* oxygen on a monolayer of Pt on Ru(0001), after 1000 L of O2 at 250 K: kinetic Monte Carlo on r2SCAN (VASP) oxygen coverage θ_O 0.00 ML
* O on Pd(111) exposed to 100 L O₂ at 300 K: kinetic Monte Carlo on r2SCAN (our DFT code) oxygen coverage θ_O 0.21 ML